DFT (r2SCAN) gives cubic iron diboride in P2$_{1}$3, no. 198 a net magnetization of 0.0 μ_B/atom.